When Li on Mg's site in BiMg4Se2I in I-4 is calculated with the study of a defect (r2SCAN, against HSE06's band edges), the defect's formation energy in mid-gap, under the growth that favours it is 1.00 eV.

When the point defect H_i in Ba2CaSnTe4 (barium calcium tin telluride) in Cm is calculated with the study of a defect (r2SCAN, against HSE06's band edges), the defect's formation energy in mid-gap, under the growth that favours it is 1.30 eV.

When the point defect H_i in LiAg3HfTe4 (lithium silver hafnium telluride) in P-43m is calculated with the study of a defect (r2SCAN+rVV10, against HSE06's band edges), the defect's formation energy in mid-gap, under the growth that favours it is 1.28 eV.

When the point defect Cu_i in GeO6Sr2Zr in I4/m is calculated with the study of a defect (r2SCAN, against HSE06's band edges), the defect's formation energy in mid-gap, under the growth that favours it is 4.29 eV and the mid-gap cost of interstitial Cu from its element is 4.29 eV.

We ran the study of a defect (r2SCAN+rVV10, against HSE06's band edges, with one trapped carrier's self-interaction removed) on the point defect H_i in WMoS4 (tungsten molybdenum sulfide) in P-6m2 and found that its defect's formation energy in mid-gap, under the growth that favours it is 2.06 eV.

When F on N's site in GaAlN2 in R3m is calculated with the study of a defect (r2SCAN, against HSE06's band edges), the defect's formation energy in mid-gap, under the growth that favours it is 2.27 eV.

We ran the study of a defect (r2SCAN, against HSE06's band edges) on interstitial H in CdZnTe2 in I-42d and found that its defect's formation energy in mid-gap, under the growth that favours it is 1.99 eV.

We ran the study of a defect (r2SCAN+rVV10, against HSE06's band edges) on the point defect Nb_Zr in Ga2ZrSe4 (gallium zirconium selenide) in P3m1 and found that its defect's formation energy in mid-gap, under the growth that favours it is 0.63 eV.

We ran the study of a defect (r2SCAN+rVV10, against HSE06's band edges) on the point defect As_Se in BiBr2ClSSe3W2 in P1 and found that its defect's formation energy in mid-gap, under the growth that favours it is 0.87 eV.

We ran the study of a defect (r2SCAN, against HSE06's band edges) on interstitial Cl in MgWO4 in C2/m and found that its defect's formation energy in mid-gap, under the growth that favours it is 1.78 eV and its mid-gap cost of interstitial Cl from its element is 0.58 eV.

When the point defect Ca_La in La4Mg3O9 (lanthanum magnesium oxide) in Cmc21 is calculated with the study of a defect (r2SCAN, against HSE06's band edges, with one trapped carrier's self-interaction removed), the defect's formation energy in mid-gap, under the growth that favours it is -0.22 eV.

When the point defect H_i in Ag3SeTaTe3 in Pmn21 is calculated with the study of a defect (r2SCAN, against HSE06's band edges), the defect's formation energy in mid-gap, under the growth that favours it is 1.34 eV.

When the point defect Ga_Ge in GeLi2S4Zn in Pc is calculated with the study of a defect (r2SCAN, against HSE06's band edges, with one trapped carrier's self-interaction removed), the defect's formation energy in mid-gap, under the growth that favours it is 0.11 eV.

We ran the study of a defect (r2SCAN, against HSE06's band edges, with one trapped carrier's self-interaction removed) on the point defect Cu_i in AlTaO4 (aluminum tantalum oxide) in P2/c and found that its defect's formation energy in mid-gap, under the growth that favours it is 2.68 eV and its mid-gap cost of interstitial Cu from its element is 2.68 eV.

We ran the study of a defect (r2SCAN, against HSE06's band edges) on the point defect B_Si in Al2BeP4Si in Pc and found that its defect's formation energy in mid-gap, under the growth that favours it is 1.00 eV.

When the point defect H_i in AgZn2InTe4 (silver zinc indium telluride) in I-42m is calculated with the study of a defect (r2SCAN, against HSE06's band edges), the defect's formation energy in mid-gap, under the growth that favours it is 1.81 eV.

We ran the study of a defect (r2SCAN+rVV10, against HSE06's band edges) on interstitial H in SbSiAs4Te3 in P-3 and found that its defect's formation energy in mid-gap, under the growth that favours it is 1.03 eV.

We ran the study of a defect (r2SCAN, against HSE06's band edges) on the point defect C_N in Ga7Ge3N13Zn3 in P63 and found that its defect's formation energy in mid-gap, under the growth that favours it is 1.00 eV.

We ran the study of a defect (r2SCAN+rVV10, against HSE06's band edges) on the point defect H_i in CaPbTe2 (calcium lead telluride) in R-3m and found that its defect's formation energy in mid-gap, under the growth that favours it is 1.88 eV.

When interstitial H in Mg5Bi2Te2 in P42/nmc is calculated with the study of a defect (r2SCAN+rVV10, against HSE06's band edges), the defect's formation energy in mid-gap, under the growth that favours it is 1.17 eV.

When P on S's site in Zn8SeS7 in Pm is calculated with the study of a defect (r2SCAN+rVV10, against HSE06's band edges, with one trapped carrier's self-interaction removed), the defect's formation energy in mid-gap, under the growth that favours it is 0.43 eV.

When the point defect H_i in AsIn4P3 in P63mc is calculated with the study of a defect (r2SCAN+rVV10, against HSE06's band edges), the defect's formation energy in mid-gap, under the growth that favours it is 1.62 eV.

We ran the study of a defect (r2SCAN+rVV10, against HSE06's band edges) on the point defect H_i in YAuTe2 (yttrium gold telluride) in Cm and found that its defect's formation energy in mid-gap, under the growth that favours it is 1.24 eV.

We ran the study of a defect (r2SCAN, against HSE06's band edges, with one trapped carrier's self-interaction removed) on the point defect Co_i in cubic double perovskite AlNbO6Sr2 and found that its defect's formation energy in mid-gap, under the growth that favours it is 3.37 eV and its mid-gap cost of interstitial Co from its element is 3.37 eV.

We ran the study of a defect (r2SCAN, against HSE06's band edges, with one trapped carrier's self-interaction removed) on the point defect K_Ra in RaS (radium sulfide) in Cmcm and found that its defect's formation energy in mid-gap, under the growth that favours it is -0.17 eV.

When the point defect H_i in Zn2Be3Te5 (zinc beryllium telluride) in Cmc21 is calculated with the study of a defect (r2SCAN, against HSE06's band edges), the defect's formation energy in mid-gap, under the growth that favours it is 1.28 eV.

We ran the study of a defect (r2SCAN+rVV10, against HSE06's band edges) on the point defect Ge_As in As4S4 in C2/c and found that its defect's formation energy in mid-gap, under the growth that favours it is 0.86 eV.

When the point defect v_O in Ba4O8TeV2 in C2/m is calculated with the study of a defect (r2SCAN, against HSE06's band edges), the defect's formation energy in mid-gap, under the growth that favours it is 0.57 eV.

We ran the study of a defect (r2SCAN+rVV10, against HSE06's band edges) on the point defect H_i in CaMgSnTe3 (calcium magnesium tin telluride) in P3m1 and found that its defect's formation energy in mid-gap, under the growth that favours it is 1.47 eV.

We ran the study of a defect (r2SCAN, against HSE06's band edges, with one trapped carrier's self-interaction removed) on the point defect Mg_Ga in orthorhombic perovskite GaLaO3 and found that its defect's formation energy in mid-gap, under the growth that favours it is -0.64 eV.

We ran the study of a defect (r2SCAN+rVV10, against HSE06's band edges) on Be on Al's site in ZnAl6As4Se4 in F-43m and found that its defect's formation energy in mid-gap, under the growth that favours it is 0.37 eV.

We ran the study of a defect (r2SCAN+rVV10, against HSE06's band edges) on the point defect H_i in BeCu2SiTe4 in I-4 and found that its defect's formation energy in mid-gap, under the growth that favours it is 1.61 eV.